DFT results

r2SCAN run on CaYPdAu in Amm2 finished: states at Fermi level with spin-orbit coupling = 0.56 per eV per atom
r2SCAN run on SrPd4Sn6 in I-42m finished: states at Fermi level with spin-orbit coupling = 0.46 per eV per atom
r2SCAN run on Ho2Au2In in P4/mbm finished: states at Fermi level with spin-orbit coupling = 0.61 per eV per atom
r2SCAN run on YPt in Cmcm finished: states at Fermi level with spin-orbit coupling = 0.68 per eV per atom, cohesive energy with spin-orbit coupling = 5.92 eV/atom
r2SCAN run on TaFeIr2 in P4/mmm finished: states at Fermi level with spin-orbit coupling = 0.39 per eV per atom, cohesive energy with spin-orbit coupling = 6.75 eV/atom
r2SCAN+rVV10 run on Ag2Te3Se4 in C2/c finished: states at Fermi level with spin-orbit coupling = 0.34 per eV per atom
r2SCAN run on NiCoTe6 in R-3 finished: states at Fermi level with spin-orbit coupling = 0.61 per eV per atom
r2SCAN run on ordered BaPt3In0.5Al0.5 in R-3m finished: states at Fermi level with spin-orbit coupling = 0.12 per eV per atom
r2SCAN run on Na2NiIO6 in C2/m finished: states at Fermi level with spin-orbit coupling = 0.48 per eV per atom
r2SCAN run on CaAgAu2 in Pmmn finished: states at Fermi level with spin-orbit coupling = 0.28 per eV per atom
r2SCAN run on BaPd5Sn3 in Cmcm finished: states at Fermi level with spin-orbit coupling = 0.41 per eV per atom
r2SCAN run on TaW4Si10 in I4/mmm finished: states at Fermi level with spin-orbit coupling = 0.14 per eV per atom, cohesive energy with spin-orbit coupling = 5.93 eV/atom
r2SCAN run on Ni14PtZn in Amm2 finished: states at Fermi level with spin-orbit coupling = 1.08 per eV per atom, cohesive energy with spin-orbit coupling = 4.43 eV/atom
r2SCAN run on LiSn in P2/m finished: states at Fermi level with spin-orbit coupling = 0.26 per eV per atom
r2SCAN run on Pd2AuSn2 in P-3m1 finished: states at Fermi level with spin-orbit coupling = 0.27 per eV per atom
r2SCAN run on La3Pt2ZnIn3 in P-62m finished: states at Fermi level with spin-orbit coupling = 0.38 per eV per atom
r2SCAN run on Pt5TlP in P4/mmm finished: states at Fermi level with spin-orbit coupling = 0.20 per eV per atom
r2SCAN run on Ba3PtAu2 in Cmmm finished: states at Fermi level with spin-orbit coupling = 0.57 per eV per atom
r2SCAN run on Y8Sn5Bi in I-4 finished: states at Fermi level with spin-orbit coupling = 0.67 per eV per atom
r2SCAN run on TaH2 in Fm-3m finished: states at Fermi level with spin-orbit coupling = 0.35 per eV per atom, cohesive energy with spin-orbit coupling = 4.17 eV/atom
r2SCAN run on Y5Ag4Au in P4/mmm finished: states at Fermi level with spin-orbit coupling = 0.55 per eV per atom
r2SCAN run on TiTaSn in I4/mmm finished: states at Fermi level with spin-orbit coupling = 0.52 per eV per atom
r2SCAN run on RaMnAm2S5 in I4/mcm finished: states at Fermi level with spin-orbit coupling = 0.87 per eV per atom
r2SCAN run on MgWPd6 in P4/mmm finished: states at Fermi level with spin-orbit coupling = 0.22 per eV per atom